Simulation summary

Crystal  Symmetry  Case  Theory  Remark  Result
Sc-Pt-Ni-Ga compound ScPtNiGa  #186  -  DFT-r2SCAN  -  electronic DOS in a window of about ±0.2 eV centered on the Fermi energy 0.631 states/eV per atom
Nb₂CSe₂  #166  -1% (0001) biaxial strain  OFR2  doubtful: the average over energy may be far from the value at the Fermi level itself, and can even change the other way  electronic DOS in a window of about ±0.2 eV centered on the Fermi energy 0.219 states/eV per atom
ZrV₂C (zirconium vanadium carbide)  #63  at the lattice parameters of TaV₂C  DFT-PBEsol  -  electronic DOS in a window of about ±0.2 eV centered on the Fermi energy 0.748 states/eV per atom
Mn-Ni-Co compound Mn₂Ni₅Co  #156  -  DFT-PBEsol  -  electronic DOS in a window of about ±0.2 eV centered on the Fermi energy 1.546 states/eV per atom; spin polarisation of the electronic states near the Fermi level -19.55 %; largest atomic spin magnetic moment 1.037 μ_B
Mg₂Sc₆O (magnesium scandium oxide)  #225  -2.4% (001) biaxial strain  DFT (LDA)  -  electronic DOS in a window of about ±0.2 eV centered on the Fermi energy 1.188 states/eV per atom
Co2CuIn2  I4/mmm  +2.4% uniaxial strain along [100]  DFT-PBEsol  -  electronic DOS in a window of about ±0.2 eV centered on the Fermi energy 0.865 states/eV per atom; spin polarisation of the electronic states near the Fermi level -62.08 %; largest atomic spin magnetic moment 1.485 μ_B; strain energy per atom 0.705 meV atom⁻¹; tension-positive uniaxial stress 0.654 GPa
V-Ni compound VNi  #123  +0.5% strain applied along the [001] axis  rSCAN  -  electronic DOS in a window of about ±0.2 eV centered on the Fermi energy 0.883 states/eV per atom; mean Fermi speed 3.757 10⁵ m/s
Pd-Au-Sn compound Pd₂AuSn  #123  -  DFT-HSE06  -  electronic DOS in a window of about ±0.2 eV centered on the Fermi energy 0.454 states/eV per atom
Y-Ag-In compound Y₂Ag₂In₃  #12  -  DFT-r2SCAN  -  electronic DOS in a window of about ±0.2 eV centered on the Fermi energy 0.407 states/eV per atom
Ta-Cr-Mo compound Ta₃Cr₂Mo₄  #164  +0.75% strain applied along the [11̄00] axis  optB88-vdW  -  electronic DOS in a window of about ±0.2 eV centered on the Fermi energy 0.619 states/eV per atom
MgNiGe₂ (magnesium nickel germanide)  #63  -  DFT-PBEsol  -  electronic DOS in a window of about ±0.2 eV centered on the Fermi energy 0.332 states/eV per atom
Ta₃TiC₂Pb₂  #156  at the lattice parameters of Ta₃TiC₂Ge₂  rMS-RPBEl  -  electronic DOS in a window of about ±0.2 eV centered on the Fermi energy 0.339 states/eV per atom
VRh  P4/mmm  -  WC  -  electronic DOS in a window of about ±0.2 eV centered on the Fermi energy 1.083 states/eV per atom; mean Fermi speed 4.418 10⁵ m/s
BiTe  P63/mmc  -  HSE12  doubtful  electronic DOS in a window of about ±0.2 eV centered on the Fermi energy 0.840 states/eV per atom
U-Hg compound UHg₂  #191  -  DFT (LDA)  -  electronic DOS in a window of about ±0.2 eV centered on the Fermi energy 1.771 states/eV per atom; mean Fermi speed 1.781 10⁵ m/s; spin polarisation of the electronic states near the Fermi level 60.44 %; largest atomic spin magnetic moment 2.402 μ_B
Ba-Mg-Cu compound BaMgCu  #129  at the lattice parameters of BaMgAu  mBEEF  -  electronic DOS in a window of about ±0.2 eV centered on the Fermi energy 0.829 states/eV per atom
SrCo2SiGe  I4mm  -  DFT-HSE06  doubtful: a missing or small moment may come from starting with too little spin, or none  electronic DOS in a window of about ±0.2 eV centered on the Fermi energy 0.205 states/eV per atom; isotropic shear modulus μ (Hill approximation) 70.29 GPa; Young's modulus (Voigt–Reuss–Hill average) 164.6 GPa; elastic tensor component C11 232.1 GPa; elastic tensor component C12 41.20 GPa; elastic tensor component C13 49.47 GPa
VMoNi8  Pmmm  -  DFT-PBEsol  -  electronic DOS in a window of about ±0.2 eV centered on the Fermi energy 1.456 states/eV per atom
Zr-Co-Ni compound Zr₂Co₂Ni  #71  -0.8% (001) biaxial strain  DFT-PBEsol  -  electronic DOS in a window of about ±0.2 eV centered on the Fermi energy 1.133 states/eV per atom; strain energy per atom 1.267 meV atom⁻¹; direction-averaged in-plane stress σ_ip (positive for tension) -1.884 GPa
SnSi₈C  #160  -1.6% strain applied along the [112̄0] axis  DFT-r2SCAN  -  electronic DOS in a window of about ±0.2 eV centered on the Fermi energy 0.107 states/eV per atom; strain energy per atom 1.772 meV atom⁻¹; tension-positive uniaxial stress -1.998 GPa
Pd₈Ge (palladium germanide)  #139  -  DFT (LDA)  -  electronic DOS in a window of about ±0.2 eV centered on the Fermi energy 1.087 states/eV per atom
CaInSeS  R3m  -  BEEF-vdW  -  electronic DOS in a window of about ±0.2 eV centered on the Fermi energy 0.796 states/eV per atom; mean Fermi speed 2.123 10⁵ m/s
Hf₄AuCdC₂ (hafnium gold cadmium carbide)  #187  at the lattice parameters of Hf₄AuZnC₂  TM  -  electronic DOS in a window of about ±0.2 eV centered on the Fermi energy 0.498 states/eV per atom
Hf₂ReS₃Se₃  #8  +1% (001) biaxial strain  r2SCAN+D3(BJ)-ATM  -  electronic DOS in a window of about ±0.2 eV centered on the Fermi energy 0.165 states/eV per atom